{"compound": "S2V", "system": "two-dimensional structure", "method": "PBE+D3(BJ)", "density of states within about 0.2 eV of the Fermi level [states/eV per atom]": 0.342, "spin polarisation near the Fermi level [%]": -8.44, "largest spin moment on one atom [μB]": 0.868}
{"compound": "HfSTe", "system": "two-dimensional structure, 2L, parallel, top-layer S over bottom-layer Hf", "method": "LDA", "density of states within about 0.2 eV of the Fermi level [states/eV per atom]": 0.351}
{"compound": "TaS2", "system": "sheet, two layers, parallel, S over Ta", "method": "PBE+D3(BJ)", "density of states within about 0.2 eV of the Fermi level [states/eV per atom]": 0.735, "binding energy of the two layers [J/m²]": 0.522}
{"compound": "NbS2", "system": "two-dimensional structure, two stacked monolayers, same orientation, sulfur over hollow sites", "method": "LDA", "density of states within about 0.2 eV of the Fermi level [states/eV per atom]": 0.836}
{"compound": "Te2Zr", "system": "two-dimensional structure, double layer, interlayer rotation 180°, Te over a subsurface Te site", "method": "LDA", "density of states within about 0.2 eV of the Fermi level [states/eV per atom]": 0.346}
{"compound": "Se2Ti", "system": "two-dimensional structure, 2L, parallel, top-layer Se over bottom-layer Ti", "method": "PBE+D3(BJ)", "density of states within about 0.2 eV of the Fermi level [states/eV per atom]": 0.290, "binding energy of the two layers [J/m²]": 0.458}
{"compound": "ordered PtS0.5Te0.5", "system": "two-dimensional structure, 2L, parallel, top-layer S over bottom-layer Te", "method": "PBE+D3(BJ)", "density of states within about 0.2 eV of the Fermi level [states/eV per atom]": 0.533, "binding energy of the two layers [J/m²]": 0.575}
{"compound": "GePbSe2Te", "system": "two-dimensional structure, 2L, θ = 180°, Se atop Se", "method": "r2SCAN+SOC", "density of states within about 0.2 eV of the Fermi level [states/eV per atom]": 0.582}
{"compound": "SnTe2", "system": "two-dimensional structure", "method": "LDA", "remark": "doubtful", "density of states within about 0.2 eV of the Fermi level [states/eV per atom]": 0.517}
{"compound": "VTe2", "system": "sheet, two layers, turned 180°, Te over Te", "method": "PBE+D3(BJ)", "density of states within about 0.2 eV of the Fermi level [states/eV per atom]": 0.632, "spin polarisation near the Fermi level [%]": -16.57, "largest spin moment on one atom [μB]": 0.672, "binding energy of the two layers [J/m²]": 0.370}
{"compound": "NbOS", "system": "two-dimensional structure, bilayer, one layer rotated by 180°, O directly above S", "method": "r2SCAN", "density of states within about 0.2 eV of the Fermi level [states/eV per atom]": 1.187}